formula, space group, method, result
RhZn2In, I-4m2, DFT (r2SCAN), mean Bader charge (Rh) -0.75 e; mean Bader charge (Zn) 0.21 e; mean Bader charge (In) 0.34 e
Rh3Cu, C2/m, DFT (r2SCAN), mean Bader charge (Rh) -0.08 e; mean Bader charge (Cu) 0.23 e
Zr4IrAu, F-43m, DFT (r2SCAN), mean Bader charge (Zr) 1.18 e; mean Bader charge (Ir) -2.74 e; mean Bader charge (Au) -2.00 e
FeIr2, Cmcm, DFT (r2SCAN), mean Bader charge (Fe) 0.74 e; mean Bader charge (Ir) -0.37 e
K2NiF4-type Rb2MgF4, I4/mmm, DFT (r2SCAN), mean Bader charge (Rb) 0.89 e; mean Bader charge (Mg) 1.79 e; mean Bader charge (F) -0.89 e
C9H11IO3, P-1, r2SCAN+rVV10, mean Bader charge (C) 0.26 e; mean Bader charge (H) 0.11 e; mean Bader charge (O) -1.19 e; mean Bader charge (I) 0.04 e
Sr2SnSb2, P4/mbm, r2SCAN+rVV10, mean Bader charge (Sr) 1.37 e; mean Bader charge (Sn) -0.44 e; mean Bader charge (Sb) -1.15 e
Sr2Au4Zn3Sn, P-4m2, DFT (r2SCAN), mean Bader charge (Sr) 1.46 e; mean Bader charge (Au) -1.02 e; mean Bader charge (Zn) 0.29 e; mean Bader charge (Sn) 0.27 e
RbLuZnTe2S, Cmcm, r2SCAN+rVV10, mean Bader charge (Rb) 0.80 e; mean Bader charge (Lu) 1.86 e; mean Bader charge (Zn) 0.69 e; mean Bader charge (Te) -1.07 e; mean Bader charge (S) -1.23 e
FeRh4In3, P4/mmm, DFT (r2SCAN), mean Bader charge (Fe) 0.73 e; mean Bader charge (Rh) -0.68 e; mean Bader charge (In) 0.67 e
Ba3LaTi4O12, P4/mmm, r2SCAN+U, mean Bader charge (Ba) 1.56 e; mean Bader charge (La) 2.18 e; mean Bader charge (Ti) 2.29 e; mean Bader charge (O) -1.34 e
Sr3Al11, Immm, DFT (r2SCAN), mean Bader charge (Sr) 1.25 e; mean Bader charge (Al) -0.34 e
Ag3Te, I4/mmm, DFT (r2SCAN), mean Bader charge (Ag) 0.11 e; mean Bader charge (Te) -0.34 e
Ru2Zn6Ga, C2/m, DFT (r2SCAN), mean Bader charge (Ru) -0.58 e; mean Bader charge (Zn) 0.14 e; mean Bader charge (Ga) 0.33 e
LaAu4Al8Ge, I4/mmm, DFT (r2SCAN), mean Bader charge (La) 1.53 e; mean Bader charge (Au) -3.52 e; mean Bader charge (Al) 1.80 e; mean Bader charge (Ge) -1.91 e
layered perovskite Ca2Nb2O7, P2_1, DFT (r2SCAN), mean Bader charge (Ca) 1.63 e; mean Bader charge (Nb) 2.84 e; mean Bader charge (O) -1.28 e
LaRhPt, P-6m2, DFT (r2SCAN), mean Bader charge (La) 1.68 e; mean Bader charge (Rh) -0.64 e; mean Bader charge (Pt) -1.04 e
Ag3Cd4, Immm, DFT (r2SCAN), mean Bader charge (Ag) -0.24 e; mean Bader charge (Cd) 0.18 e
NaLiCu2O4, Cm, DFT (r2SCAN), mean Bader charge (Na) 0.87 e; mean Bader charge (Li) 0.90 e; mean Bader charge (Cu) 1.27 e; mean Bader charge (O) -1.08 e
Ta5N6, P6_3/mcm, DFT (r2SCAN), mean Bader charge (Ta) 2.06 e; mean Bader charge (N) -1.71 e
KUGeO5, C2/c, r2SCAN+U, mean Bader charge (K) 0.86 e; mean Bader charge (U) 2.92 e; mean Bader charge (Ge) 2.47 e; mean Bader charge (O) -1.25 e
Au14GaSb, Amm2, DFT (r2SCAN), mean Bader charge (Au) -0.10 e; mean Bader charge (Ga) 0.72 e; mean Bader charge (Sb) 0.62 e
CuHfSnS3, Pmma, r2SCAN+rVV10, mean Bader charge (Cu) 0.42 e; mean Bader charge (Hf) 2.14 e; mean Bader charge (Sn) 0.73 e; mean Bader charge (S) -1.10 e
Ca3Zn4Al7, C2/m, DFT (r2SCAN), mean Bader charge (Ca) 1.32 e; mean Bader charge (Zn) -1.39 e; mean Bader charge (Al) 0.23 e